First-principles data

Formula; System; Method; Remark; ΔE_seg for the most stable segregation site, bulk Cu substitutional reference (negative = attractive) [eV]
In at the Σ13 (510)[001] STGB in fcc Cu; one solute atom per 0.98 nm²; RPBE; the same calculation in r2SCAN missed its lab check; -1.02